Computed values

Crystal & Space group & System & Functional & Remark & Result \\
\hline
gas-phase oxidative addition Pt(acac)2 + CH3CH2I → Pt(C2H5)(acac)2I & - & acac: acetylacetonate & transition-state theory with Eckart tunneling on r²SCAN-D4//ωB97X-D3(BJ) & the same calculation in ωB97M-V missed its lab check on rates; may be far slower at low pressure; backside and radical paths weren't searched & common logarithm of the high-pressure limiting rate coefficient in cm³ molecule⁻¹ s⁻¹ at 100 °C -37.1; common logarithm of the high-pressure limiting rate coefficient in cm³ molecule⁻¹ s⁻¹ at 200 °C -32.3; common logarithm of the high-pressure limiting rate coefficient in cm³ molecule⁻¹ s⁻¹ at 300 °C -29.2; common logarithm of the high-pressure limiting rate coefficient in cm³ molecule⁻¹ s⁻¹ at 400 °C -26.9 \\
β-Si3N4(0001) with 6.0 NH2 and 6.0 NH per nm² & - & band of the symmetric C-H stretch of CH3 bonded to C (2 modes per cell) at the reacting site before the step N-Hf(NH2)(NEtMe)2* + NH3 → N-Hf(NH2)2(NEtMe)* + HNEtMe (earlier: Hf(NEtMe)4 binds at N-H and loses NEtMe as HNEtMe, then NH3 replaces the grafted group's NEtMe with NH2, releasing HNEtMe), 1.5 nm² cell & DFT (PBEsol) & not checked against measurements; rough, from few k-points & infrared intensity per cell, sum of the two in-plane polarizations 81 km/mol \\
SiO$_2$(101) (α-cristobalite, 4.9 single silanols/nm²) & - & band of the torsion of OH bonded to B (mixed with the skeletal bend at B bonded to three O; the lower in wavenumber of 2 such; 2 modes per cell) at the reacting site before the step B-O-H* + Hf(NMe2)4 → B-O-Hf(NMe2)3* + HNMe2 (earlier: BCl3 binds at O-H and loses Cl as HCl, then H2O replaces the grafted group's Cl with OH, releasing HCl (twice)), 1.6 nm² per periodic cell & r²SCAN+rVV10 & such values missed their lab check in r2SCAN+rVV10; less sure, as it couples to atoms that were held & intensity-weighted ⟨ν̃_harm⟩ 502 cm⁻¹; harmonic frequency with H replaced by D 442 cm⁻¹ \\
HfCpCl adsorbed on Si-terminated HfSi(210) (axes b < c < a) & - & - & r²SCAN+rVV10//rev-vdW-DF2 & the same calculation in rev-vdW-DF2 missed its lab check & reaction energy to form it from solid hafnium and gaseous CH$_4$, HCl and H$_2$ 2.11 eV \\
titanium monosilicide & Pnma, orthorhombic & Ti-Si divacancy & RPBE & the same calculation in r2SCAN missed its lab check on diffusion in compounds; the path runs obliquely to this direction & migration energy E$_m$ (∥ c) 1.92 eV; activation energy for diffusion along c (formation + migration), stoichiometric crystal at 300 °C 5.32 eV \\
C-type yttrium oxide & - & complex of hydrogen at an interstitial site and substitutional silicon on the yttrium site, charge 0, C3 symmetry, atom: the defect's Si, with 1 H and 3 O as neighbours & r2SCAN meta-GGA & the structure may be metastable in r2SCAN & Einstein frequency along the stiffest axis (all other atoms fixed) 605 cm⁻¹; single-atom vibrational frequency along the axis of intermediate stiffness with all other atoms frozen 580 cm⁻¹; Einstein wavenumber along the softest principal axis (all other atoms fixed) 579 cm⁻¹ \\
IrAl intermetallic & Pm-3m, cubic & vacancy-assisted sodium migration, on the Ir sublattice, in a pair with one Ir vacancy & r2SCAN meta-GGA & not checked against measurements; the ideal crystal is unstable in this method & solute–vacancy binding energy (positive = attractive) -0.07 eV \\
diamond cubic Si & Fd-3m & Se on Si's site next to interstitial O, charge +1, spin 1/2, about Cs symmetry, nucleus: Si with 3 Si at 2.33 to 2.35 Å and 1 Se at 2.59 Å, with the most spin, mean of 2 alike & DD-PBE0 on HSE06 geometries & probably depends on the cell's size & atomic spin population (Voronoi partitioning) 0.146 electrons \\
amorphous GeSe2 & - & reaction Ge-Se + HBr → Ge-Br + H-Se of one molecule with one Ge-Se bond, at one 2.36 Å bond picked as typical, with the attacked Ge bonded to 4 Se, and the leaving Se to 2 Ge at an angle of 102° to the bond, before the molecule comes & r²SCAN+rVV10 & a learned potential made the glass & Bader charge on Ge at the site of attack 0.96 e; Bader charge q(Se) of the leaving atom -0.49 e \\
reaction CH4* → CH3* + H* on Si-terminated IrSi(011) (axes b < a < c) precovered with 8.9 CH3 per nm² & - & slab cell with a surface area of 1.57 nm² & harmonic transition-state theory on optB88-vdW//rev-vdW-DF2 & the same calculation in rev-vdW-DF2 missed its lab check on clean surfaces' barriers; the layer rearranges into a lower form than its reference; the layer has a lower arrangement that the search missed; counts from the reactant's rearranged layer; the top may be too high, as its layer is in a higher form than the reactant's & 200 °C forward rate constant, log10(k/s⁻¹) -11.3; 300 °C forward rate constant, log10(k/s⁻¹) -7.7; 400 °C forward rate constant, log10(k/s⁻¹) -5.2 \\
amorphous HfO$_2$ with a surface OH density of 6.7 nm⁻² & - & band of the bend of OH bonded to two Hf (mixed with the antisymmetric Hf-O stretch of O bonded to two Hf; the 2nd highest in wavenumber of 4 such; 2 modes per cell) at the reacting site after the step O-H* + HfCl4 → O-HfCl3* + HCl, 1.2 nm² per periodic cell & r²SCAN+rVV10 & one small patch, and a learned potential made the glass; the product may have lower forms & relative contribution of the named vibration to the band 73 % \\
Ti5Si3 & P63/mcm & Bi on Ti's site, the lowest of the inequivalent sites, rich limits set by the pure elements or spontaneous vacancies, ignoring other compounds & RPBE on r²SCAN geometries & not checked against measurements & solution energy of Bi under Ti-rich conditions, relative to bulk Bi 3.38 eV; solution energy of Bi under Si-rich conditions, relative to bulk Bi 2.18 eV \\
H-covered diamond(111) & - & neutral N atom on C's site, 0.88 nm² cell & r²SCAN+rVV10 & a carrier lies partly on the slab's underside & change in the cell's outward dipole (with N in the top atomic layer, without that site's H, from the slab with N in the eighth atomic layer) -0.20 e Å \\
ordered In$_{0.5}$Al$_{0.5}$P & P-4m2, tetragonal & substitutional molybdenum on the indium site & DD-RSH-CAM & less sure for a partly filled d or f shell & (+/0) donor level above the valence band 1.11 eV; donor ionization energy (+/0) 1.27 eV; acceptor ionization energy (0/-) 1.90 eV; (0/-) acceptor level below the conduction band 0.47 eV \\
BN & F-43m & C on N's site next to a vacancy of N, charge +1, spin 1/2, about Cs symmetry, nucleus: B with 3 N at 1.50 Å, with the most spin & DD-PBE0 on HSE06 geometries & - & a$_{iso}$(¹¹B) 24.7 MHz; b(¹¹B) (A∥ = a + 2b) 13.3 MHz; ¹¹B quadrupolar coupling constant C$_Q$ 3.24 MHz; atomic spin population (Voronoi partitioning) 0.232 electrons \\
reaction Ru(hfac)2(CO)2(g) + 8 chd(g) → Ru(s) + 9 C6H6(g) + 6 CO(g) + 12 HF(g) & - & chd: 1,3-cyclohexadiene, hfac: hexafluoroacetylacetonate & rev-vdW-DF2 & this method missed its lab check, putting depositions too far uphill & electronic energy of reaction -1.73 eV; free energy change of the reaction at 200 °C, 1 bar of each gas -15.41 eV; free energy change of the reaction at 300 °C, 1 bar of each gas -18.02 eV; free energy change of the reaction at 400 °C, 1 bar of each gas -20.64 eV \\
HfO$_2$, tetragonal, S.G. P42/nmc, cation sites 3.12% Sc and 3.12% V & - & zero external stress, random alloy modelled by one Hf$_{30}$ScVO$_{64}$ SQS & r²SCAN+rVV10 & - & average effective coordination number of O 3.2; average bond length l$_{av}$ of O 2.107 Å \\
free-standing Hf$_{0.5}$Zr$_{0.5}$O$_2$ slab (parent phase: tetragonal P42/nmc, orientation: (001), cation layers: 6) & - & 3.6 × 3.6 × 5.2 Å cell setting, Hf/Zr ordered in alternate layers, 2 O removed per 26 Å² of each surface and 2 F added per atom removed & HSE06 on r²SCAN+rVV10 geometries & this method missed its lab check; it may have no barrier to the lower form; only metastable; the k-mesh can miss a band edge & mean bulk-based ionization potential (IP) of the top and bottom surfaces 9.51 eV \\
aqueous oxidation of the Ge-Ge bond of Ge(OGeH3)2(GeH3)-GeH3 (a cluster model of germanium under its native oxide) by HO2⁻ & - & 3 additional explicit water molecules, 1 M etchant, stepwise oxidation & r²SCAN-D4/SMD//B3LYP-D4 & this method missed its lab check; the vibrations don't confirm a saddle & G(TS1) − G(separated reactants) for Ge–O formation at 25 °C 28.5 kJ mol⁻¹ \\
third intermediate in the aqueous cleavage of the Ge-O bond of GeF3-OSi(OH)3 (a cluster model of a silicate of Ge) by H3PO4 & - & 3 further explicit waters, etchant at 1 mol/L, associative path; at this point: adduct & B3LYP-D4/C-PCM & - & Ge–O(leaving group) distance 1.821 Å \\
amorphous GaZnO_x (Ga/Zn = 5/1) & - & O atom (of a hydroxyl; neighbours Ga at 1.90 Å (which has 4 O), Ga at 1.91 Å (4 O); H at 0.973 Å; 0.97 Å from the defect) at an O vacancy holding two H (charge +2; as one H on metal and a hydroxyl; the missing O was bonded to 2 Ga and 1 Zn; nearest metals Ga at 1.8 Å, Ga at 2.1 Å, Zn at 2.5 Å, Ga at 2.9 Å and Ga at 3.1 Å) & r²SCAN ΔSCF & a learned potential made the glass; without the cell's charged background, about 0.2 eV higher per unit of positive charge & O 1s binding energy relative to the average for oxygen in the defect-free film 2.11 eV \\
cleavage of the Ge-O bond in GeF$_3$-OSi(OH)$_3$ (a model cluster for Ge silicate) by aqueous HCl & - & associative mechanism, 3 additional explicit waters, preformed etchant complex at 1 mol/L & r²SCAN-D4/SMD//B3LYP-D4 & this method missed its lab check & activation free energy at 25 °C (largest rise from the reactants or any earlier minimum) 28.1 kJ mol⁻¹; log10 of the pseudo-first-order Eyring rate constant per bond in s⁻¹ at 25 °C and 1 mol/L preassociated etchant 7.9 \\
single-layer α-In$_2$Se$_3$ & - & at -1% biaxial strain, in a form with sixfold metals and the middle anion off-centre, on the polar form's lattice & r²SCAN+rVV10 & not checked against measurements & energy measured from that of the polar configuration -13.84 meV per 5-atom cell \\
indium interstitial in amorphous Ru$_{70}$Ta$_{30}$ & - & inserted into the largest voids, then relaxed, average over sites & r2SCAN meta-GGA & not checked against measurements; a learned potential made the glass; other atoms move most in some hops & dissolution energy at the saddle point of the lowest-barrier hop, relative to bulk In 2.35 eV \\
reaction 2 WOCl4(g) + 6 HI(g) → W(s) + WO2Cl2(g) + 3 I2(g) + 6 HCl(g) & - & - & RPBE//rev-vdW-DF2 & this method missed its lab check, putting depositions too far uphill & electronic energy of reaction 1.67 eV; free energy change of the reaction at 200 °C, 1 bar of each gas 0.52 eV; free energy change of the reaction at 300 °C, 1 bar of each gas 0.26 eV; free energy change of the reaction at 400 °C, 1 bar of each gas 0.00 eV \\
gaseous SOCl2 & - & name: thionyl chloride & binary-encounter-Bethe (BEB) theory on G0W0 levels//ωB97X-D3(BJ) & not checked against measurements & σ$_{ion}$ (total, electron impact, 100 eV) 10.8 Å²; σ$_{ion}$ (total, electron impact, 200 eV) 8.58 Å²; σ$_{ion}$ (total, electron impact, 500 eV) 5.03 Å²; σ$_{ion}$ (total, electron impact, 1000 eV) 3.04 Å² \\
4H-silicon carbide & - & complex of substitutional vanadium on the silicon site and substitutional magnesium on the silicon site, 4H polytype, charge 0, spin 1/2, on the hexagonal site of Si and the quasi-cubic site of Si, about C1 symmetry, nucleus: V with 4 C at 1.82 to 1.94 Å, part of the defect, 4.98 Å from the atom with the most spin & DD-PBE0 on HSE06 geometries & - & atomic spin population (Voronoi partitioning) 0.002 electrons \\
anion-substituted t-phase HfO$_2$ (P42/nmc) with 1.56% N and 1.56% F on anion sites & - & no external stress, supercell composition Hf$_{32}$O$_{62}$NF & HSE06 on r²SCAN+rVV10 geometries & not checked against measurements & ΔE$_{HOMO}$ relative to the polar Pca2_1 phase, aligned at the anions 0.12 eV; conduction-band-minimum shift from the polar Pca21 phase's value, anion-aligned 0.05 eV \\
near-interface V_Ge in a SiO$_2$/Si$_{0.75}$Ge$_{0.25}$(110) stack (Si$_{0.75}$Ge$_{0.25}$ strained to the Si lattice) & - & distance into Si$_{0.75}$Ge$_{0.25}$ from interface 1: 2.9 Å, first coordination shell of 1 Ge and 3 Si & HSE06 hybrid DFT & one site in one model; not converged with the cell's size; this method missed its lab check & Fermi level position above the Si$_{0.75}$Ge$_{0.25}$ VBM where the stable charge state changes between 0 and -1 0.49 eV; trap level (0/-1) below E$_C$ of Si$_{0.75}$Ge$_{0.25}$ 0.40 eV; trap energy E$_T$ − E$_V$ for the 0/-1 transition, with respect to the a-SiO$_2$ valence band 4.31 eV; CTL (0/-1) depth below the a-SiO$_2$ CBM 3.17 eV \\
zinc blende ZnS & - & vacant sulfur site, net magnetization 0 μB (q = 0), 1 μB (q = -1) & HISS & such values missed their lab check & structural relaxation energy of the q = 0 state from the atomic positions of the q = -1 state 0.91 eV; dimensionless Huang–Rhys coupling constant S for the defect relaxing in charge state 0 from its charge -1 geometry 62; effective phonon energy ħΩ in charge state 0, along the 0/-1 configuration coordinate 14 meV; effective phonon energy ħΩ in charge state -1, along the 0/-1 configuration coordinate 16 meV; spectral width of the emission at T = 0 K (h⁺ capture, initial q = -1) 0.28 eV \\
divanadium nitride & P-31m, trigonal & F trapped at a vacancy of V, F coordinated by 3 V and 1 N, vacancy formation energy included, F referenced to F$_2$ gas and removed V to elemental V & r²SCAN+rVV10 on rescaled r²SCAN geometries & not checked against measurements & energy of solution ΔE$_{sol}$ (ZPE not included) 0.13 eV; energy of dissolution (r2SCAN ZPVE included) 0.16 eV \\
gaseous LaCl3(py) & - & name: trichloro(pyridine)lanthanum & B2GP-PLYP-D3(BJ)//ωB97X-D3(BJ) & not checked against measurements & first vertical ionization energy 10.51 eV; adiabatic IE 9.38 eV; E(neutral) − E(anion) with both at the neutral equilibrium geometry 0.74 eV; adiabatic electron affinity (AEA) 1.34 eV; anion vertical detachment energy 1.70 eV \\